At the r2SCAN with spin–orbit coupling + Boltzmann transport with a constant relaxation time level, hexagonal Y5Si3C in #193 (after r2SCAN structural relaxation) (remark: the same calculation in r2SCAN missed its lab check on Hall coefficients for a constant mean free path; so anisotropic that a polycrystal's value can lie far from the mean) shows a 295 K ordinary Hall coeff. (low field, B along a, − for electrons, + for holes) of 9.81 ×10⁻¹⁰ m³/C, a 295 K low-field ordinary Hall coefficient (B along c, electrons negative, holes positive) of -34.6 ×10⁻¹⁰ m³/C and an ordinary ⟨R_H⟩ (295 K, B → 0, orientation average) of -5.00 ×10⁻¹⁰ m³/C.
According to r2SCAN with spin–orbit coupling + Boltzmann transport with a constant mean free path, monoclinic Y2Mo3Si4 in #14 (r²SCAN geometry, c < a < b setting) (remark: the same calculation in r2SCAN missed its lab check) has an ordinary ⟨R_H⟩ (295 K, B → 0, orientation average) of -14.8 ×10⁻¹⁰ m³/C.
At the r2SCAN with spin–orbit coupling + Boltzmann transport with a constant mean free path level, NiAs-type IrSn (after r2SCAN structural relaxation) (remark: the same calculation in r2SCAN missed its lab check; a component's sign depends on the scattering that is assumed) shows a 295 K ordinary Hall coeff. (low field, B along a, − for electrons, + for holes) of -0.865 ×10⁻¹⁰ m³/C, a 295 K low-field ordinary Hall coefficient (B along c, electrons negative, holes positive) of -0.706 ×10⁻¹⁰ m³/C and an ordinary ⟨R_H⟩ (295 K, B → 0, orientation average) of -0.812 ×10⁻¹⁰ m³/C.
At the HSE06 + Boltzmann transport with a constant relaxation time level, ScOsB2 in Pnma (r2SCAN structure, axes b < a < c) (remark: the same calculation in r2SCAN missed its lab check on Hall coefficients for a constant mean free path) shows a 295 K ordinary Hall coeff. (low field, B along a, − for electrons, + for holes) of -31.2 ×10⁻¹⁰ m³/C, a 295 K ordinary Hall coeff. (low field, B along b, − for electrons, + for holes) of 7.52 ×10⁻¹⁰ m³/C, a 295 K low-field ordinary Hall coefficient (B along c, electrons negative, holes positive) of 9.45 ×10⁻¹⁰ m³/C and an ordinary ⟨R_H⟩ (295 K, B → 0, orientation average) of -4.75 ×10⁻¹⁰ m³/C.
According to LAK + Boltzmann transport with a constant relaxation time, fluorite-type PtGa2 (after r2SCAN structural relaxation) (remark: the same calculation in r2SCAN missed its lab check on Hall coefficients for a constant mean free path) has a 295 K ordinary Hall coeff. (low field, − for electrons, + for holes) of 1.18 ×10⁻¹⁰ m³/C.
At the r2SCAN + Boltzmann transport with a constant relaxation time level, β-TiCu4 (r2SCAN cell and atomic positions, with c > a > b) (remark: this method missed its lab check on Hall coefficients for a constant mean free path; a component's sign depends on the scattering that is assumed) shows a 295 K ordinary Hall coeff. (low field, B along a, − for electrons, + for holes) of -4.69 ×10⁻¹⁰ m³/C, a 295 K ordinary Hall coeff. (low field, B along b, − for electrons, + for holes) of -1.78 ×10⁻¹⁰ m³/C, a 295 K low-field ordinary Hall coefficient (B along c, electrons negative, holes positive) of -2.18 ×10⁻¹⁰ m³/C and an ordinary ⟨R_H⟩ (295 K, B → 0, orientation average) of -2.88 ×10⁻¹⁰ m³/C.
At the LAK + Boltzmann transport with a constant relaxation time level, tetragonal BaOs2P2 in #139 (after r2SCAN structural relaxation) (remark: the same calculation in r2SCAN missed its lab check on Hall coefficients for a constant mean free path; so anisotropic that a polycrystal's value can lie far from the mean) shows a 295 K ordinary Hall coeff. (low field, B along a, − for electrons, + for holes) of 1.60 ×10⁻¹⁰ m³/C, a 295 K low-field ordinary Hall coefficient (B along c, electrons negative, holes positive) of -4.90 ×10⁻¹⁰ m³/C and an ordinary ⟨R_H⟩ (295 K, B → 0, orientation average) of -0.566 ×10⁻¹⁰ m³/C.
At the PBEsol + Boltzmann transport with a constant relaxation time level, monoclinic RhZn13 in #12 (crystal structure from r²SCAN, lattice constants ordered c < b < a) (remark: the same calculation in r2SCAN missed its lab check on Hall coefficients for a constant mean free path; a component's sign depends on the scattering that is assumed) shows an ordinary ⟨R_H⟩ (295 K, B → 0, orientation average) of 1.63 ×10⁻¹⁰ m³/C.